According to ωB97M-V//r2SCAN+rVV10, AlMe2Cl adsorbed on fluorinated monoclinic ZrO2(-111), with 18.0 F per nm² (associative (non-dissociative) adsorption at 0.75 nm⁻²) (remark: not checked against measurements; counts from the monomer, though the vapour can be largely dimers; the surface is metastable, as it has a lower form; at best metastable, as a reacted form is lower in r2SCAN+rVV10; a bond of the surface opens) has an energy of adsorption, negative when adsorption is favorable of -1.49 eV. According to RPBE-D3//r2SCAN+rVV10, trisilylamine adsorbed on bare InP(110) (associative (non-dissociative) adsorption at 0.68 nm⁻²) (remark: the same calculation in r2SCAN+rVV10 missed its lab check) has an energy of adsorption, negative when adsorption is favorable of -0.63 eV. At the RPBE-D3//r2SCAN+rVV10 level, Ta(NMe2)5 adsorbed on Si(111), with one H on each top Si atom (coverage 0.87 per nm², intact) (remark: not checked against measurements) shows an energy of adsorption, negative when adsorption is favorable of -0.60 eV. According to ωB97M-V//r2SCAN+rVV10, (bis(trimethylsilyl)amido)diethylindium adsorbed on α-cristobalite SiO2(101) with 4.9 single silanols per nm² (coverage 0.61 per nm², intact) (remark: the same calculation in r2SCAN+rVV10 missed its lab check) has an energy of adsorption, negative when adsorption is favorable of -1.22 eV.